- alpha-zirconium [P6₃/mmc, No. 194], +1% uniaxial strain parallel to [0001]: PET-OMAD-S (machine-learned potential) (remark: without LO-TO splitting) highest zone-center phonon 157 cm-1
- PbGeSeS₃ [P1, No. 1]: optB86b-vdW computed band gap 0.67 eV
- RuNiSnSi [Pmn2₁, No. 31], +1.6% (100) biaxial strain: DFT-PBE lattice constant a 3.607 Å, lattice constant b 6.376 Å, lattice constant c 5.613 Å, density 7.888 g/cm³, mean distance to the nearest neighbour 2.416 Å, shortest distance from Ru to its first shell of neighbours 2.360 Å
- ZrMoN₂ [R-3m, No. 166]: DFT-PBE density of states within about 0.2 eV of the Fermi level 0.534 states/eV per atom
- GaBNP [P3m1, No. 156]: MACE-MPA-0 (machine-learned potential) lowest optical phonon at the zone centre (negative if imaginary) 124.4 cm⁻¹
- CdZnSeTe [R3m], +2.4% biaxial strain in the (10-10) plane: MACE-MPA-0 (machine-learned potential) energy relative to the unstrained cell 7.093 meV/atom, mean in-plane stress, positive in tension 1.552 GPa
- Zr₂Al₃C₄ [P6₃/mmc, No. 194], +2% (11-20) biaxial strain: SevenNet-l3i5 (machine-learned potential) energy relative to the unstrained cell 10.74 meV/atom, mean in-plane stress, positive in tension 6.912 GPa
- BiVS₄ [P2/m, No. 10], +0.75% uniaxial strain parallel to [010]: DFT (LDA) (remark: doubtful: the average over energy may be far from the value at the Fermi level itself, and can even change the other way) density of states within about 0.2 eV of the Fermi level 0.359 states/eV per atom